First-principles data

formula	system	functional	remark	result
gaseous NCl2Br	name: bromodichloroamine	ωB97X-D3(BJ)	-	ZPVE 0.175 eV
the gas-phase dissociative electron attachment e⁻ + SiCl2(OH)2 → SiCl2(OH)⁻ + OH	-	B2GP-PLYP-D3(BJ)//ωB97X-D3(BJ)	not checked against measurements	0 K thermochemical threshold energy 3.11 eV